HfO$_2$ (Pca2$_1$), V$_{\mathrm{O}}$-Y$_{\mathrm{Hf}}$ pair; HSE06; magnetic moment (q = +2) 1 μ_B; magnetic moment (q = +1) 0 μ_B; magnetic moment (q = 0) 1 μ_B; magnetic moment (q = -1) 0 μ_B; magnetic moment (q = -3) 0 μ_B